Simulation summary

## Sc2Al (#194), +1% equibiaxial strain in (10-10), other strain components zero
PET-OMAD-S (machine-learned potential) results
strain energy: 1.956 meV per atom
mean biaxial stress (tension positive): 1.548 GPa

## ZrCo5 (#216), -3.6% strain along [111], no Poisson relaxation
DFT-LDA results
strain energy: 17.95 meV per atom
uniaxial stress σ (positive in tension): -14.75 GPa

## In4AlN4As (#160), uniaxially strained by -2.4% along [0001]
r2SCAN meta-GGA results
remark: doubtful
strain energy: 6.438 meV per atom

## 1T-platinum disulfide (#164), +2.25% [1-100]/[0001] shear strain
rVV10 results
strain energy: 0.798 meV per atom
shear stress τ: 0.583 GPa

## NbMo3CN3 (P3m1), +1.6% biaxial strain in the (0001) plane
SevenNet-0 (machine-learned potential) results
strain energy: 8.516 meV per atom
mean biaxial stress (tension positive): 7.619 GPa

## rock-salt tantalum carbide (#225), -2.4% isotropic strain within the (111) plane
PET-OMat-S (machine-learned potential) results
strain energy: 22.74 meV per atom
mean biaxial stress (tension positive): -14.30 GPa

## EuGe2-type barium disilicide, -3% strain along [1-100], no Poisson relaxation
CHGNet 0.3.0 (machine-learned potential) results
strain energy: 5.914 meV per atom
uniaxial stress σ (positive in tension): -2.461 GPa

## Sn4SSe3 (C2/m), -0.8% uniaxial strain along [001]
optB86b-vdW results
strain energy: 0.311 meV per atom
uniaxial stress σ (positive in tension): -0.453 GPa

## ZrMoWO8 (Cm), +1.5% uniaxial strain along [010], other dimensions held
DFT (PBEsol) results
strain energy: 0.979 meV per atom
uniaxial stress σ (positive in tension): 1.665 GPa

## B2 CoFe, +3% isotropic strain within the (110) plane
EAM (force field) results
strain energy: 20.07 meV per atom
mean biaxial stress (tension positive): 8.748 GPa

## AgCu2S2O10 (#12), uniaxially strained by -3% along [010]
r2SCAN meta-GGA results
strain energy: 2.758 meV per atom
uniaxial stress σ (positive in tension): -2.039 GPa

## Ag5Cu3 (#38), uniaxially strained by +1.6% along [010]
r2SCAN meta-GGA results
remark: doubtful
strain energy: 1.053 meV per atom

## Nb2SeS (#8), +2% isotropic strain within the (001) plane
PET-MAD-S 1.6 (machine-learned potential) results
strain energy: 9.008 meV per atom
mean biaxial stress (tension positive): 4.258 GPa

## Pd2Ge (#129), -1.2% isotropic strain within the (001) plane
PET-MAD-S 1.6 (machine-learned potential) results
strain energy: 3.312 meV per atom
mean biaxial stress (tension positive): -2.916 GPa

## MgCdSn4O6 (#6), +1% isotropic strain within the (001) plane
rev-vdW-DF2 results
strain energy: 0.314 meV per atom
mean biaxial stress (tension positive): 0.410 GPa

## Sn4Pb2STe5 (P3m1), +3% uniaxial strain along [11-20]
DFT (PBEsol) results
strain energy: 3.949 meV per atom
uniaxial stress σ (positive in tension): 1.444 GPa